Simulation summary

crystal, space group, functional, result
Li₃PuSc₂Se₆, "C2/m, #12", DFT-r2SCAN, per-atom electron population of the occupied Sc(3d) states 1.6; per-atom electron population of the occupied Pu(6d) states 2.2; per-atom electron population of the occupied Pu(5f) states 5.3; normalized first moment of the occupied Pu 5f projected density of states about the VBM -0.55 eV; per-atom electron population of the occupied Se(4p) states 4.8; normalized first moment of the occupied Se 4p projected density of states about the VBM -2.63 eV
Co₂GaScY, "Imm2, #44", DFT-r2SCAN, per-atom electron population of the occupied Ga(4s) states 1.2; E_F-referenced center of mass of the occupied Ga 4s partial DOS -6.93 eV; per-atom electron population of the occupied Ga(4p) states 2.6; E_F-referenced center of mass of the occupied Ga 4p partial DOS -2.69 eV
As₄La₂Rh₃Ti, "P4̄m2, #115", DFT-r2SCAN, modulus of rigidity (G) 40.6 GPa; Young's modulus (Y) 110 GPa; Poisson's ratio σ 0.36; calculated density 8.11 g/cm3; modulus of hydrostatic compression 128 GPa; universal elastic anisotropy index 0.13
AuGeS₃Y, "Cmcm, #63", DFT-r2SCAN, electron mass parallel to the a-axis 0.28 m₀; effective electron mass in the c direction 0.34 m₀; m_e*[010] 5.9 m₀
Ge₄Pd₅Rh₄, "I4/m, #87", DFT-r2SCAN, DOS at the Fermi level 0.59 per eV per atom
Cr₂NbPt₈, "Immm, #71", DFT-r2SCAN, DOS at E_F with SOC 0.47 per eV per atom; E_coh (SOC) 5.35 eV atom⁻¹
Zr4PdAg, P4/mmm, DFT-r2SCAN, DOS at the Fermi level 0.46 per eV per atom
AuPd₂Sr₆, "P3̄1m, #162", DFT-r2SCAN, shortest Sr–Pd bond length 3.04 Å; shortest Sr–Au bond length 3.16 Å
CaP3, C2/m, DFT-r2SCAN, electric field gradient V_zz at Ca 2.28 ×10²¹ V/m²; asymmetry parameter η of the Ca EFG tensor 0.49; magnitude of the Ca quadrupole coupling constant 2.25 MHz; position of the highest-frequency peak in the calcium NQR spectrum 0.470 MHz
Cu₃EuO₈Pb₂Sr₂, "P4/mmm, #123", r²SCAN+U, net spin moment 0.00 μ_B/atom
LaPTeY, "R3m, #160", r²SCAN+rVV10, computed bandgap 0.00 eV
C7H4N2O2Se, P21, r²SCAN+rVV10, electron DOS mass m_de 7.6 m₀; effective conduction band density of states (300 K) 5.2e+20 per cm³; energy separation to the next conduction band 0.03 eV; effective mass (holes) 4.5 m₀; hole DOS effective mass 4.1 m₀; effective density of states in the valence band at 300 K 2.1e+20 per cm³